| compound | case | functional | bond length N-H [Å] | bond length N-Si [Å] | bond length N-Ga (to the adsorbate) [Å] | shortest hydrogen-bond length from H to its acceptor (donated to N) [Å] |
|---|---|---|---|---|---|---|
| β-Si3N4(10-10) with 4.5 NH2 and 4.5 NH per nm² | surface N atom (bonded to 2 H and Si, and to Ga of the adsorbate; donating 2 H bonds to N; 0.1 Å above the adsorbate-free surface's top heavy atom) beside intact adsorbed GaMe3, coverage 0.76 per nm² | r2SCAN+rVV10 | 1.02 | 1.77 | 2.13 | 1.98 |